{"compound": "low-cristobalite SiO2 (101) facet terminated by single silanols at 4.9/nm²", "system": "Ta atom (in C6H18N3Ta; bonded to 3 N, and to O of the surface) of the adsorbed product of the step O-Ta(NMe2)4* + H → O-Ta(NMe2)3* + HNMe2 (earlier: Ta(NMe2)5 binds at O-H and loses NMe2 as HNMe2), adsorption density 0.61 nm⁻²", "method": "HSE06 ΔSCF on r2SCAN+rVV10 geometries", "remark": "not checked against measurements; the product may have lower forms; about the mean of a spin-split line; less sure for a transition metal in a compound", "core-level Ta 4f7/2 binding-energy shift (relative to Ta bonded to 5 N in gaseous Ta(NMe2)5) [eV]": 0.23}
{"compound": "Ta2N", "space_group": "P-3m1, trigonal", "system": "freestanding (10-10) thin film (t = 1.78 nm), 20-atomic-layer slab with two Ta-terminated surfaces, each cleaved 0.89 Å above the underlying Ta layer", "method": "PBEsol on rescaled r2SCAN geometries", "remark": "functionals differ widely on its moments", "density of states at the Fermi level [states/(eV atom)]": 0.573}
{"compound": "aminated monoclinic HfO2(001), with 3.8 bridging NH2 and 3.8 bridging OH per nm², then modified (added HCl: 1.9 per nm²)", "system": "recoil ejection of HfCl from the surface, outward normal recoil on the HfCl moiety as a whole, bridging ligands shared with neighbours included, surface coordination 6 Hf-O/1 Cl-Hf, Hf 3.18 Å down from the highest atom, 1.06 nm² surface cell, 0 K", "method": "RPBE on r2SCAN geometries", "remark": "not checked against measurements", "frozen-atom removal energy (to take neutral HfCl far away with every atom frozen) [eV]": 19.39}
{"compound": "wurtzite GaN", "space_group": "P63mc", "system": "Ca on Ga's site next to S on N's site, charge 0, C3v symmetry", "method": "HSE06 at r2SCAN's lattice", "mean distance from S to 3 Ga neighbours (for the defect's S) [Å]": 2.225}
{"compound": "step Si3H8* → SiH3SiHSiH3* + H* on Cl-precovered CsCl-type RuSi(110) (Ru/Si termination, 7.2 Cl nm⁻²)", "system": "lateral cell area: 0.97 nm²", "method": "RPBE//rev-vdW-DF2", "remark": "not checked against measurements; the surface itself rearranges; the layer rearranges into a higher form than its reference, and a lower one may exist; it may split as it lands; an adsorbate has partly split; an adsorbed state may be short-lived", "reaction energy (each species adsorbed separately) [eV]": 0.30}
{"compound": "adsorbed AlCl2I on θ-CuAl2(101) with mixed Al/Cu termination", "method": "rev-vdW-DF2", "zero-point energy change on adsorption [eV]": 0, "net Bader charge on the adsorbate [e]": -0.32, "work function change on adsorption (one adsorbate per 1.41 nm²) [eV]": 0.40, "highest harmonic wavenumber of the adsorbate [cm-1]": 495}
{"compound": "Ni2Si", "space_group": "Pnma, orthorhombic", "system": "Ar_{i} diffusion, Ar_Si configuration at rest, fastest-diffusing direction [010], Ar pressure 1 bar, dilute-solution approximation, compound formation suppressed", "method": "r2SCAN + harmonic transition-state theory", "remark": "not checked against measurements; the whole cell distorts with the interstitial, so it may depend much on the cell's size; the small cell strains the interstitial, raising its energy; the small cell strains the saddle, raising its energy; one hop wasn't confirmed by a DFT saddle, so a barrier may be higher; a lower path may have been missed; reaching this path from the most stable site may cost more", "log10 of the permeability in atoms/(m s) (100 °C)": -147.5, "log10 of the permeability in atoms/(m s) (400 °C)": -75.1, "log10 of the permeability in atoms/(m s) (800 °C)": -41.4}
{"compound": "N at a subsurface interstitial site of Mo(100)", "system": "8 N adatoms per cell (10.1 nm⁻²), the most weakly bound one moved to its preferred site between 2.15 and 4.3 Å deep while the rest remain adsorbed", "method": "rev-vdW-DF2", "height of N above the clean surface's top atoms [Å]": -2.78, "distance from N to the nearest Mo [Å]": 1.98, "distance from N to the nearest other N of the layer [Å]": 3.75, "Bader charge of N [e]": -1.44}
{"compound": "a-Ga-Zn-O (cation ratio Ga:Zn = 1:2)", "system": "10 non-hydroxyl O atoms (those within 4 Å of the defect) at interstitial H (charge -1; as a hydroxyl; nearest metals Ga at 2.4 Å, Ga at 2.5 Å, Zn at 2.8 Å, Ga at 2.8 Å and Zn at 3.3 Å)", "method": "r2SCAN", "remark": "not checked against measurements; a learned potential made the glass; it may ionize in a larger cell; metals trap two of the electrons, and in HSE06 such forms are almost never as stable as charge +1; includes a lasting rearrangement of the glass; without the cell's charged background, about 0.2 eV higher per unit of positive charge", "mean initial-state O 1s binding-energy shift (relative to the same atoms without the defect) [eV]": 0.10}
{"compound": "product complex of the gas-phase abstraction Rh(Me-amd)(CO)2 + F → Rh(CH3NC(CH3)NCH2)(CO)2 + HF", "system": "doublet; Me-amd: N,N'-dimethylacetamidinate", "method": "ωB97X-D3(BJ)", "C-H distance (bond that the reaction breaks) [Å]": 2.67, "C-H Mayer bond order (bond that the reaction breaks)": 0.00, "F-H distance (bond that the reaction forms) [Å]": 0.97, "F-H Mayer bond order (bond that the reaction forms)": 0.89}
{"compound": "HO2⁻(aq) oxidation of the Si–C bond of the SiC or SiCO cluster model SiF3–CH2SiH3", "system": "with 3 extra water molecules treated explicitly, 1 mol L⁻¹ etchant, oxidation via a multistep mechanism", "method": "r2SCAN-D4/SMD//B3LYP-D4", "remark": "this method missed its lab check; no saddle was found, so a constrained structure stands in for it; in ωB97M-V/SMD it lies below a neighboring minimum, so is no barrier from that side", "Gibbs energy of the first transition state relative to the separated reactants (Si-O forms, 25 °C) [kJ/mol]": 20.0}
{"compound": "hexagonal La2O3", "space_group": "P-3m1", "system": "Ge on La's site next to Si on La's site, charge +1, spin 1/2, about C1 symmetry, nucleus: O with 5 La at 2.42 to 2.81 Å, 3.3 Å from the atom with the most spin, mean of 2 alike", "method": "HSE06", "remark": "this charge is never the stable one", "net p spin on the atom (in its PAW sphere) [electrons]": 0.020}
{"compound": "C", "space_group": "Fd-3m", "system": "Cl on C's site, net spin 2 μB at charge +1 and 3 μB at charge 0", "method": "DD-r2SCAN", "remark": "the spin is unsure; such values missed their lab check", "vertical emission energy if radiative (electron capture at charge +1) [eV]": 1.99, "vertical photoionization energy (electron release from charge 0) [eV]": 3.60, "vertical emission energy if radiative (hole capture at charge 0) [eV]": 1.99, "vertical photoionization energy (hole release from charge +1) [eV]": 3.59}
{"compound": "sapphire (Al2O3)", "system": "Ca_{Al}-V_{O}, charge +1, atom: O with 3 Al at 1.82 to 1.90 Å and 1 Ca at 2.49 Å, 2.5 Å from the defect", "method": "r2SCAN ΔSCF", "remark": "such values missed their lab check", "core-level O 1s binding-energy shift (relative to the perfect crystal) [eV]": -0.49, "initial-state part of the O 1s shift (relative to the perfect crystal) [eV]": -0.46, "final-state (screening) part of the O 1s shift (relative to the perfect crystal) [eV]": -0.03}
{"compound": "β-Ga2O3:Ta (C2/m) with [Ta] = 3.2×10²¹ cm⁻³ (8.33% of the Ga sites)", "system": "ordered neutral dopants, site CN = 6 (O neighbors), undoped-host lattice (r2SCAN), site sym. m, w/o SOC", "method": "HSE06 on r2SCAN geometries", "remark": "not checked against measurements; dopant states pin the Fermi level, so the carrier count is an estimate", "calculated mean energy of the majority-spin Ta d level in the gap (above the valence band edge) [eV]": 4.05, "calculated bottom of the majority-spin Ta d level in the gap (above the valence band edge) [eV]": 3.78, "calculated top of the majority-spin Ta d level in the gap (above the valence band edge) [eV]": 4.34, "filling of the majority-spin Ta d level in the gap [%]": 100, "share on Ta of the majority-spin Ta d level in the gap [%]": 77}
{"compound": "a-In-Ga-O (cation ratio In:Ga = 1:2)", "system": "H atom (of a hydroxyl; nearest O at 0.974 and 2.04 Å; its O has Ga at 1.85 Å (which has 4 O), In at 2.15 Å (6 O)) at interstitial H (charge +1; as a hydroxyl; nearest metals Ga at 2.4 Å, In at 2.6 Å, In at 2.7 Å, In at 3.0 Å and Ga at 3.1 Å)", "method": "HSE06 on r2SCAN geometries", "remark": "such values missed their lab check, which had only other elements; a learned potential made the glass", "quadrupole coupling C_Q of ²H [MHz]": 0.265, "field-gradient asymmetry η": 0.09}
{"compound": "amorphous indium gallium zinc oxide with an atomic ratio of In:Ga:Zn = 2:1:3", "system": "Zn atom (with a share of the trapped electrons; neighbours O at 2.00, 2.02 and 2.09 Å; nearest metal In at 2.70 Å; 4.98 Å from the defect) at interstitial H (charge -1; as a hydroxyl; nearest metals Zn at 2.5 Å, Zn at 2.5 Å, In at 2.7 Å, Ga at 2.7 Å and Zn at 3.2 Å)", "method": "r2SCAN", "remark": "such values missed their lab check; a learned potential made the glass; it may ionize in a larger cell; metals trap two of the electrons, and in HSE06 such forms are almost never as stable as charge +1", "quadrupole coupling C_Q of ⁶⁷Zn [MHz]": 9.0, "field-gradient asymmetry η": 0.52}
{"compound": "amorphous form of In2O3", "system": "In atom (bonded to 6 O; 3.55 Å from the defect) at interstitial H (charge -1; as H on metal; nearest metals In at 1.9 Å, In at 2.0 Å, In at 2.9 Å, In at 3.3 Å and In at 3.4 Å)", "method": "r2SCAN", "remark": "such values missed their lab check, which had only other elements; a learned potential made the glass; the structure isn't a minimum in HSE06; usually not the lowest form at this charge", "quadrupole coupling C_Q of ¹¹⁵In [MHz]": 135, "field-gradient asymmetry η": 0.64}
{"compound": "Ni(111) (one adatom)", "system": "reaction Ni* + Hhfac(g) → Ni(hfac)(g) + 0.5 H2(g) at the added Ni atom (originally bonded to 3 Ni), A = 1.30 nm² per surface cell", "method": "r2SCAN+rVV10", "remark": "not checked against measurements", "overall reaction energy per atom removed [eV]": 1.02}
{"compound": "CH2C(O)CCHCHC(ads) → CHC(O)CCHCHC(ads) + H(ads) on the Pt(111) surface", "method": "rev-vdW-DF2", "C-H distance in the transition state (breaking bond) [Å]": 1.52, "magnitude of the transition state's imaginary frequency (rigid slab) [cm-1]": 748, "net Bader charge on the adsorbate in the transition state [e]": -0.27, "zero-point correction to the forward barrier [eV]": -0.14}
{"compound": "hydroxylated m-ZrO2(-111) slab with 4.5 bridge-bonded OH per nm² of surface", "system": "Zn atom (bonded to 2 C, and to 2 O of the surface) of intact adsorbed ZnEt2, adsorption density 0.75 nm⁻²", "method": "PBEsol ΔSCF on r2SCAN+rVV10 geometries", "remark": "not checked against measurements; a bond of the surface opens", "core-level Zn 2p3/2 binding-energy shift (relative to Zn bonded to 2 C in gaseous ZnEt2) [eV]": -2.79}
{"compound": "Be and Si co-doped wurtzite GaN (8.33% and 8.33% of cation sites, respectively)", "system": "cell relaxed to zero stress, single Ga40Be4Si4N48 SQS, all units switched together via the layered hexagonal phase", "method": "LDA", "remark": "not checked against measurements", "switching barrier [meV per formula unit]": 449.8, "energy of the reversed state relative to the start, with the dopants left in place [meV per formula unit]": -1.8, "spontaneous polarization (half the charge switched along c) [μC/cm²]": 140.3}
{"compound": "wurtzite AlN", "space_group": "P63mc", "system": "Li on Al's site next to a vacancy of N, charge +2, spin 1/2, about Cs symmetry, nucleus: Li with 3 N at 1.86 to 2.20 Å, part of the defect, 2.2 Å from the atom with the most spin", "method": "HSE06", "net p spin on the atom (in its PAW sphere) [electrons]": 0.004}
{"compound": "Al(C2H5)2Cp adsorbed on Al-terminated D023-ZrAl3(110)", "method": "rev-vdW-DF2", "remark": "this method missed its lab check on binding energies; some starts fell apart, so it may be short-lived", "harmonic free energy of adsorption at 10 Pa (200 °C) [eV]": 0.02, "harmonic free energy of adsorption at 10 Pa (300 °C) [eV]": 0.32, "harmonic free energy of adsorption at 10 Pa (400 °C) [eV]": 0.62}
{"compound": "AlAs", "space_group": "F-43m, cubic", "system": "PKA on the As sublattice, single 14.3 eV recoil event, 4 Al nearest neighbours, 144-atom supercell at 0 K, initial velocity ~3° from [111] and 68° from the vector to one of those neighbours, aimed to miss the Al atom 4.2 Å ahead by 2.1 Å", "method": "r2SCAN molecular dynamics", "time of the highest potential energy [fs]": 159.6, "distance of the struck atom from its site (at the highest potential energy) [Å]": 4.66, "closest Al-Al approach in the cell [Å]": 2.34, "closest Al-As approach in the cell [Å]": 2.18, "closest As-As approach in the cell [Å]": 2.16}
{"compound": "Sb2Te3", "system": "PKA on the Sb sublattice, tetradymite, 6 Te neighbours, 140 atoms, 0 K, r2SCAN+rVV10 lattice, kick ~3° from a bond line, directed toward the bonded atom, 3° off the nearest bond, θ = 54° from c, impact parameter 0.1 Å at the Te atom 3.0 Å downstream, one simulation after a 14.3 eV kick", "method": "r2SCAN molecular dynamics", "potential energy over the perfect crystal's (at 78.21 fs) [eV]": 7.12, "potential energy over the perfect crystal's (at 115.29 fs) [eV]": 6.28, "potential energy over the perfect crystal's (at 172.8 fs) [eV]": 8.71, "potential energy over the perfect crystal's (at 255.3 fs) [eV]": 10.26, "potential energy over the perfect crystal's (at 382.8 fs) [eV]": 8.43, "potential energy over the perfect crystal's (at 577.8 fs) [eV]": 7.12}
{"compound": "SnS-type monolayer of PbGeS2 (Ge and S above, Pb and S below)", "system": "nonpolar reference, at the polar phase's lattice", "method": "HSE06 on r2SCAN+rVV10 geometries", "remark": "not checked against measurements", "energy relative to the polar form [meV per 4-atom cell]": 273.18}
{"compound": "reaction IrCp(CO)2* → Ir(cyclo[CCHCHCHCH])(CO)2* + H* on Ir(111) precovered with 5.0 O per nm²", "system": "lateral cell area: 1.61 nm²", "method": "harmonic transition-state theory on RPBE//rev-vdW-DF2", "remark": "may be too fast, as any rise to the separated fragments isn't counted", "log10 of the reaction probability per collision from the gas (300 °C, if the layer doesn't block it)": -6.2}
{"compound": "O-vacancy defect near the interface between HfSiO4 and Si(001)", "system": "d = 2.7 Å into a-HfSiO4 from interface #1, Si(001) (upper face)/HfSiO4, site CN = 2 (Hf) + 1 (Si)", "method": "r2SCAN", "remark": "one site in one model; a metastable level in HSE06; includes a wider rearrangement of the stack; the same calculation in HSE06 missed its lab check", "transition level above valence band of Si (+1/0) [eV]": 0.19}
{"compound": "a-In-Ga-O (cation ratio In:Ga = 3:1)", "system": "In atom (with a share of the trapped electrons; neighbours O at 2.13, 2.20, 2.22 and 2.37 Å; nearest metal In at 2.88 Å; 4.44 Å from the defect) at interstitial H (charge -1; as a hydroxyl; nearest metals In at 2.5 Å, Ga at 2.7 Å, In at 2.8 Å, In at 2.8 Å and In at 3.1 Å)", "method": "HSE06 ΔSCF on r2SCAN geometries", "remark": "not checked against measurements; a learned potential made the glass; metals trap two of the electrons, and in HSE06 such forms are almost never as stable as charge +1; without the cell's charged background, about 0.2 eV higher per unit of positive charge", "core-level In 3d binding-energy shift (relative to its element's mean in the defect-free film) [eV]": -0.65}
{"compound": "amorphous indium gallium zinc oxide with an atomic ratio of In:Ga:Zn = 1:3:6", "system": "Zn atom (with a share of the trapped electrons; neighbours O at 1.90, 2.05 and 2.19 Å; nearest metal Zn at 2.41 Å; 4.21 Å from the defect) at interstitial H (charge -1; as a hydroxyl; nearest metals Zn at 2.6 Å, Zn at 2.6 Å, Zn at 2.6 Å, Ga at 2.6 Å and Zn at 2.8 Å)", "method": "r2SCAN", "remark": "such values missed their lab check; a learned potential made the glass; it may ionize in a larger cell; metals trap two of the electrons, and in HSE06 such forms are almost never as stable as charge +1; includes a lasting rearrangement of the glass", "quadrupole coupling C_Q of ⁶⁷Zn [MHz]": -25.0, "field-gradient asymmetry η": 0.72}
{"compound": "tetragonal SrTiO3", "system": "point defect Ag_{Ti}, total spin moment of 1 μB in the -2 charge state and 0 μB in the -3 charge state", "method": "DD-r2SCAN", "remark": "depends on the cell's size; may include a distortion of the host itself; such values missed their lab check", "emission width at 0 K (hole capture at charge -3) [eV]": 0.48}